Computed values

r²SCAN+rVV10 predicts that the (010) surface of Zr3N2 in Immm has a work function of 3.3 eV.